compound  symmetry  method  remark  excess enthalpy over a mechanical mixture of Pm$\bar{3}$m CeRh$_{3}$B and Pm$\bar{3}$m CePt$_{3}$B [meV per atom]
CePt$_{2}$RhB  #123  r2SCAN meta-GGA  doubtful: it includes the strain energy of another functional's geometry  16.64